Pd3In8Ga [Pm-3m] by DFT-r2SCAN -> ⟨q_Bader⟩(Pd) -0.91 e, ⟨q_Bader⟩(In) 0.40 e, ⟨q_Bader⟩(Ga) -0.46 e
Nb2Fe3Al [P63/mmc] by DFT-r2SCAN -> magnetic moment 0.00 Bohr magnetons per atom
La4Ni [I4/m] by DFT-r2SCAN -> spectral width of the hyperbolic regime 0.00 eV, mean ε2 over 800–2500 nm (interband only, no Drude term) 49
La5Rh2Bi [I4/mcm] by DFT-r2SCAN -> site-resolved magnetic moment (Rh) 0.03 Bohr magnetons
Sr2InReN4 [P-1] by r2SCAN shifted to the HSE06 gap -> calculated onset energy in excess of the band gap E_g 0.32 eV, direct-transition absorption onset at α = 10 × 10⁴ cm⁻¹ 2.63 eV, direct absorption coefficient at 589 nm 0.00 per μm, theoretical maximum power conversion efficiency of a 0.5 μm thick solar cell from direct absorption 12.0 %
La2Cu5Ge3 [Ibam] by DFT-r2SCAN -> interband imaginary permittivity ε″ at 3 eV 11, interband imaginary permittivity ε″ at 5 eV 8.3
ZrTaN3 [Pnma] by DFT-r2SCAN -> Zr 4d orbital occupancy per atom 2.1, VBM-referenced center of mass of the occupied Zr 4d partial DOS -3.96 eV, Ta 5d orbital occupancy per atom 2.6, VBM-referenced center of mass of the occupied Ta 5d partial DOS -4.32 eV, N 2p orbital occupancy per atom 4.1, VBM-referenced center of mass of the occupied N 2p partial DOS -3.48 eV
CaMg3 [Cmcm] by DFT-r2SCAN -> formation energy from the elements -0.05 eV per atom
CsNa2Cu3P2 [R-3m] by DFT-r2SCAN -> ⟨q_Bader⟩(Cs) 0.71 e, ⟨q_Bader⟩(Na) 0.83 e, ⟨q_Bader⟩(Cu) -0.02 e, ⟨q_Bader⟩(P) -1.15 e
Ti2MnGa [P4/mmm] by DFT-r2SCAN -> d(log moment)/d(log volume) 0.91, B 103 GPa
NaPuBr6 [R-3] by r2SCAN+rVV10 -> volume 32.1 A^3/atom
C20H26CoF8N4O10 [P-1] by r2SCAN+rVV10 -> elastic stiffness constant C11 17.8 GPa, elastic stiffness constant C12 13.8 GPa, elastic stiffness constant C13 11.0 GPa, elastic stiffness constant C22 37.8 GPa, elastic stiffness constant C23 17.4 GPa, elastic stiffness constant C33 38.4 GPa
ordered AgGe0.5Si0.5S2 [Pmn2_1] by DFT-r2SCAN -> formation energy from the elements -0.40 eV per atom
Ta3P6TeO24 [R3] by DFT-r2SCAN -> calculated bandgap 0.22 eV
MgRh6Si4 [P-6m2] by DFT-r2SCAN -> ⟨q_Bader⟩(Mg) 1.65 e, ⟨q_Bader⟩(Rh) -0.82 e, ⟨q_Bader⟩(Si) 0.81 e
Ni6Zn2Ge [P-62m] by DFT-r2SCAN -> nearest-neighbour bond length d(Ni–Ge) 2.37 angstrom, nearest-neighbour bond length d(Ni–Zn) 2.40 angstrom
Ti2Sn [P6_3/mmc] by DFT-r2SCAN -> bulk modulus K 122 GPa
PbMnPaO6 [C2] by DFT-r2SCAN -> ΔE to next VB (same spin) 1.14 eV
NaSc(SO4)2 [C2/m] by DFT-HSE06 -> calculated min. direct gap 6.18 eV, calculated band gap with SOC 6.18 eV
TiCuGa [P63/mmc] by DFT-r2SCAN -> bulk modulus K 135 GPa
Gd(SH)S [P2_1/m] by DFT-r2SCAN -> ⟨q_Bader⟩(Gd) 1.96 e, ⟨q_Bader⟩(H) 0.00 e, ⟨q_Bader⟩(S) -0.98 e
TaSeS [R3m] by r2SCAN+rVV10 -> B 36.6 GPa
La2Au6Si3 [P-62m] by DFT-r2SCAN -> Drude plasma energy ħΩ_p 3.53 eV, v_F,rms 4.97 ×10⁵ m/s, ρ_0λ product 20.5 ×10⁻¹⁶ Ω m², ħω_p,min 2.93 eV, largest principal plasma frequency 4.50 eV, ρλ along the most favorable axis 13.6 ×10⁻¹⁶ Ω m²
BaCa10Mg2 [Fmmm] by DFT-r2SCAN -> N(E_F) 1.15 per eV per atom